Simulation summary

Calculations on GaAlSb2 in R3m with DFT-LDA yield an elastic constant C33 of 112.2 GPa, an elastic constant C44 of 29.48 GPa, a Poisson's ratio (Hill average) of 0.253, a Vickers hardness (empirical estimate) of 5.017 GPa, a longitudinal speed of sound in a polycrystal of 4.470 km/s and a transverse speed of sound in a polycrystal of 2.571 km/s. As measured, Al0.5Ga0.5Sb (alloy, F-43m) has a Knoop hardness of 335 kgf/mm² (polycrystal).

With r2SCAN meta-GGA, we obtain for ordered Sc₀.₅In₀.₅N in C2/m, No. 12 a lattice constant a of 16.82 Å, a lattice constant b of 3.248 Å, a lattice constant c of 5.619 Å, a density of 6.441 g/cm³, a mean distance to the nearest neighbour of 2.275 Å and a β of the conventional cell of 108.9 °.

With r2SCAN meta-GGA, we obtain for K4CdP2 in R-3m (+1.6% uniaxial strain along [11-20], other dimensions held) a calculated band gap of 1.13 eV.

Calculations on rock-salt CsCl in Fm-3m (+2% biaxial strain in the (001) plane) with HSE06@PBE yield a calculated smallest direct gap of 6.199 eV. As measured, unstrained CsCl (CsCl type, Pm-3m) has a band gap of 8.3 eV (mostly low-temperature values).

Calculations on diamond-cubic Ge in Fd-3m with r2SCAN meta-GGA yield an energy relative to the lonsdaleite structure of -19.32 meV/atom.

With MACE-MPA-0 (machine-learned potential), we obtain for Fe₂RuPd in P4/mmm, No. 123 (remark: not the ground state) a volume of 13.5 Å³/atom.

With HSE06@PBE, we obtain for ordered Ge₀.₂₅Si₀.₇₅O₂ in Immm, No. 71 a calculated band gap of 5.87 eV.

Calculations on HfSiC2 in P63mc (-0.8% biaxial strain in the (0001) plane) with HSE06 hybrid DFT yield a calculated band gap of 1.55 eV.

Calculations on V₆AsN₂ in P312, No. 149 with r2SCAN meta-GGA yield a density of states within about 0.2 eV of the Fermi level of 0.662 states/eV per atom.

Calculations on ordered Sr₀.₅Ca₀.₅SnO₃ in Fm3̄m, No. 225 with DFT (PBE) (remark: doubtful) yield a hole mass (harmonic mean over directions) of 1.029 m_e.

Calculations on TiSi₃Ge₄ in P4̄3m, No. 215 with GFN1-xTB (tight binding) (remark: without LO-TO splitting) yield a top optical phonon of 304 cm-1.

Calculations on InScO3 in R3m (on the lattice of InAlO3) with GW (G0W0@PBEsol) yield a calculated band gap of 4.76 eV.

Calculations on Zr3TiO6Se2 in Pm with DFT (PBE) (remark: doubtful) yield a hole mass (harmonic mean over directions) of 0.607 m_e.

Calculations on ordered Sc₀.₅Al₀.₅N in R3̄m, No. 166 with SCAN yield a calculated band gap of 1.23 eV.

With GFN1-xTB (tight binding), we obtain for GeSi5N8 in Pm (-3.6% biaxial strain in the (001) plane) a hole mass (harmonic mean over directions) of 2.211 m_e, an energy relative to the unstrained cell of 31.22 meV/atom and a mean in-plane stress, positive in tension of -12.35 GPa.

Calculations on PtCu₃ in Pm3̄m, No. 221 with AM05 yield a density of states within about 0.2 eV of the Fermi level of 0.450 states/eV per atom.